DFT results

reaction Mo(N(CH3)2)4(g) + 4 HI(g) → Mo(s) + 2 CH3NCH2(g) + 4 CH3I(g) + 2 NH3(g)
functional: ωB97M-V with measured sublimation enthalpies
remark: this method missed its lab check
enthalpy change of the reaction at 298 K: -1.25 eV

reaction TaF$_5$(g) + 13/2 SiH$_2$I$_2$(g) → TaSi$_2$(s) + 5/4 SiF$_4$(g) + 13/4 SiI$_4$(g) + 13/2 H$_2$(g)
functional: ωB97M-V with measured sublimation enthalpies and rev-vdW-DF2's formation energy of the solid
remark: this method missed its lab check
enthalpy change of the reaction at 298 K: -3.25 eV

reaction Rh(EtCp)(cod)(g) + 9/2 CH3CH(CH3)OH(g) → Rh(s) + 9/2 CH3C(CH3)O(g) + 15/2 C2H4(g), cod: 1,5-cyclooctadiene
functional: CCSD(T) with measured sublimation enthalpies
enthalpy change of the reaction at 298 K: 5.32 eV

reaction Co(acac)3(g) + Al(CH3)3(g) → CoAl(s) + 4 CH3CCH(g) + 6 CO(g) + 7 H2(g), acac: acetylacetonate
functional: ωB97M(2) with measured sublimation enthalpies and rev-vdW-DF2's formation energy of the solid
remark: the same calculation in ωB97M-V missed its lab check
enthalpy change of the reaction at 298 K: 13.24 eV

net ALD reaction Ni(PF$_3$)$_4$(g) + 6 SiH$_2$I$_2$(g) → NiSi$_2$(s) + 4 H$_2$(g) + 4 PF$_3$(g) + 4 SiHI$_3$(g)
functional: CCSD(T) with measured sublimation enthalpies and rev-vdW-DF2's formation energy of the solid
enthalpy change of the reaction at 298 K: 0.24 eV

reaction Ir(CH2CHCHCH2)Cp(g) + 5/8 CH3OH(g) → Ir(s) + 9/4 CH2CHCHCH2(g) + 5/8 CO(g)
functional: ωB97M(2) with measured sublimation enthalpies
remark: the same calculation in ωB97M-V missed its lab check
enthalpy change of the reaction at 298 K: 1.27 eV

reaction MoO2Cl2(g) + 5 SiH2I2(g) → MoSi2(s) + SiCl2(g) + 2 SiO(g) + 5 H2(g) + 5 I2(g)
functional: CCSD(T) with measured sublimation enthalpies and rev-vdW-DF2's formation energy of the solid
enthalpy change of the reaction at 298 K: 7.28 eV

reaction Ti(CH3)2Cp2(g) + 2 SiH2I2(g) → TiSi2(s) + 12/5 CpH(g) + 4/5 H2(g) + 4 HI(g)
functional: ωB97M(2) with measured sublimation enthalpies and rev-vdW-DF2's formation energy of the solid
remark: the same calculation in ωB97M-V missed its lab check
enthalpy change of the reaction at 298 K: 3.37 eV

reaction 3 Al(CH3CH(CH2)CH3)3(g) + Ti(N(CH3)2)3Cp(g) → Al3Ti(s) + 9 CH3C(CH2)CH3(g) + 3 CH3NCH2(g) + 5/2 C2H4(g) + 7/2 H2(g)
functional: CCSD(T) with measured sublimation enthalpies and rev-vdW-DF2's formation energy of the solid
enthalpy change of the reaction at 298 K: 9.56 eV

reaction 11 Al(C2H5)3(g) + RuF5(g) → RuAl6(s) + 5 Al(C2H5)2F(g) + 23/2 C2H4(g) + 23/2 C2H6(g)
functional: ωB97M(2) with measured sublimation enthalpies and rev-vdW-DF2's formation energy of the solid
remark: the same calculation in ωB97M-V missed its lab check
enthalpy change of the reaction at 298 K: -13.01 eV

the reaction Ru(Me-amd)2(CO)2(g) + 4 HCOOH(g) → Ru(s) + 4 HCN(g) + 10 CO(g) + 11 H2(g), Me-amd: N,N'-dimethylacetamidinate
functional: ωB97M(2) with measured sublimation enthalpies
remark: the same calculation in ωB97M-V missed its lab check
enthalpy change of the reaction at 298 K: 13.09 eV

reaction 3 Rh(C2H4)2Cp(g) + 2 Si2H6(g) → Rh3Si4(s) + 3 CpH(g) + 6 C2H4(g) + 9/2 H2(g)
functional: ωB97M-V with measured sublimation enthalpies and rev-vdW-DF2's formation energy of the solid
remark: this method missed its lab check
enthalpy change of the reaction at 298 K: -6.66 eV